Simulation summary

RPBE//r2SCAN+rVV10 predicts that the reaction O-H* + Hf(NEtMe)4 → O-Hf(NEtMe)3* + HNEtMe (first ligand exchange) on hydroxylated bixbyite In2O3(111), with 3.4 bridging OH per nm² (1.78 nm² cell) (remark: r2SCAN+rVV10 missed its lab check on barriers; a barrierless path may exist; the path ends above the lowest product, and the step's own rise may be far lower) has an overall activation energy, largest rise from any state to a later one, with desorption included of 1.15 eV.
BEEF-vdW on rescaled rev-vdW-DF2 geometries predicts that subsurface N migration toward the (10-10) surface of Ru (the most weakly bound atom of an adsorbed layer of 4.3 N atoms/nm² (3 per cell), with the others left on the surface, from its most stable site 2.15 to 4.3 Å deep to that up to 2.15 Å deep) (remark: not checked against measurements) has an overall electronic energy barrier (w/o ZPVE) of 1.22 eV.
rev-vdW-DF2//r2SCAN+rVV10 gives the ligand transfer F* + Al(C2H5)3 → C2H5* + AlF(C2H5)2, which hands C2H5 to a top Si atom (originally bonded to 3 O and 1 F) on amorphous SiO2 surface with an F coverage of 4.1 nm⁻² (1.45 nm² cell) (remark: r2SCAN+rVV10 missed its lab check on barriers; a higher saddle may lie on the way; a more strongly bound state lies off this path; one patch of a glass that a learned potential made; the surface is metastable, as it has a lower form) an overall energy barrier, desorption included (largest energy rise from any state to any later state) of 0.86 eV.
HSE06-D3(BJ)//r2SCAN+rVV10 with a CCSD(T) cluster correction gives the etch step (*Si)SiH2F + H(g) → *Si• + SiH3F(g) (H• breaking the last Si-Si back bond) on H/Si(111) at a coverage of one H on every top-layer Si atom (1.15 nm² cell) (remark: this method missed its lab check on barriers; no saddle was found; semilocal DFT tends to lower or remove radicals' barriers) an overall activation energy (maximum energy rise from any state to any later state, desorption included) of 0.22 eV.
r2SCAN+rVV10 gives the etch step *Hf + *OH + HF(g) + NH3(g) → *Hf-F + H2O(g) + NH3(g) (HF turning OH into H2O, with NH3 as the proton's relay) on aminated monoclinic HfO2(001), with 3.8 bridging NH2 and 3.8 bridging OH per nm² (1.06 nm² cell) (remark: not checked against measurements; a higher saddle may lie on the way; other bonds change too; the barrier may be largely the molecule's release from another site; the path doesn't form the gaseous product; the surface is metastable, as it has a lower form) an overall energy barrier, desorption included (largest energy rise from any state to any later state) of 1.58 eV.
r2SCAN+rVV10 on rescaled rev-vdW-DF2 geometries gives H diffusion away from the bulk at the Si-terminated TaSi2(10-12) surface (the most weakly bound atom of an adsorbed layer of 9.8 H atoms/nm² (10 per cell), with the others left on the surface, from its most stable site up to 2.15 Å deep to that on the surface) (remark: not checked against measurements; metastable, as a structure with another adatom moved lies lower) an overall electronic energy barrier (w/o ZPVE) of 0.25 eV.
RPBE on rescaled rev-vdW-DF2 geometries predicts that C penetration into MnP-type RhSi through its Si-terminated (011) surface (axes b < a < c, 1.3 C atoms/nm², from its most stable site on the surface to that up to 2.15 Å deep) (remark: not checked against measurements; a lower route may have been missed) has an overall electronic energy barrier (w/o ZPVE) of 1.65 eV.
r2SCAN+rVV10 predicts that the reaction N-H* + Sn(iPr)(NMe2)3 → N-Sn(iPr)(NMe2)2* + HNMe2 (first ligand exchange) on β-Si3N4(0001) terminated with 6.0 NH2 and 6.0 NH groups per nm² (1.50 nm² cell) (remark: this method missed its lab check on barriers; includes a rearrangement after desorption) has an overall activation energy (maximum energy increase from any state to any later state, including desorption) of 1.07 eV.
RPBE//r2SCAN+rVV10 predicts that the reaction O-Ti(NMe2)3* + H2O → O-Ti(NMe2)2(OH)* + HNMe2 (co-reactant's ligand exchange; following O-H* + Ti(NMe2)4 → O-Ti(NMe2)3* + HNMe2; the grafted Ti is bonded to two O of the surface) on amorphous InGaZnO4 with 6.9 OH/nm² (1.16 nm² cell) (remark: r2SCAN+rVV10 missed its lab check on barriers; a higher saddle may lie on the way; one patch of a glass that a learned potential made; the path ends above the lowest product, and the step's own rise may be far lower) has an overall activation energy, largest rise from any state to a later one, with desorption included of 0.82 eV.
RPBE//r2SCAN+rVV10 predicts that the etch step *Zn + *OH + HF(g) + NH3(g) → *Zn-F + H2O(g) + NH3(g) (HF turning OH into H2O, with NH3 as the proton's relay) on hydroxylated wz-ZnO(0001) with 5.6 bridging OH per nm² (1.08 nm² cell) (remark: not checked against measurements; a better way to the gas may need less; a higher saddle may lie on the way; a lower path may exist; the polar slab has an unscreened field; the saddle covers only a later part of the step) has an overall activation energy (maximum energy rise from any state to any later state, desorption included) of 1.05 eV.
r2SCAN+rVV10 gives the reaction O-H* + (O)2Zr(NEtMe)2* → (O)3Zr(NEtMe)* + HNEtMe (later ligand exchange; following O-H* + Zr(NEtMe)4 → O-Zr(NEtMe)3* + HNEtMe and then O-H* + O-Zr(NEtMe)3* → (O)2Zr(NEtMe)2* + HNEtMe; the grafted Zr is bonded to four O of the surface) on hydroxylated monoclinic ZrO2(-111), with 4.5 bridging OH per nm² (1.33 nm² cell) (remark: this method missed its lab check on barriers; may be largely strain; the path ends above the lowest product, and the step's own rise may be far lower) an overall activation energy (maximum energy increase from any state to any later state, including desorption) of 1.74 eV.
r2SCAN+rVV10 predicts that the etch step *NiBr + *Br → NiBr2(g) (the Ni is an adatom, and takes Br from the terrace) on (111) surface of nickel carrying 4.8 Br per nm² on the terrace (0.83 nm² cell) (remark: not checked against measurements; another form of the site takes a further ligand with no barrier; the open-shell product is less sure) has an overall energy barrier, desorption included (largest energy rise from any state to any later state) of 3.19 eV.